Calculated properties

Within r2SCAN, SrLaMg4 (F-43m) (remark: metallic, and in good metals electrons carry most of the heat) is found to have a κe (Wiedemann–Franz, 300 K) of 19 W/m·K, a ratio of bulk to shear moduli (K/G) of 1.56, a longitudinal speed of sound of 4.47 km/s, a S-wave velocity VS of 2.63 km/s, an average sound speed v_avg of 2.91 km/s, a Debye temp. of 280 K and a minimum lattice thermal conductivity κ_min of 0.56 W/m·K.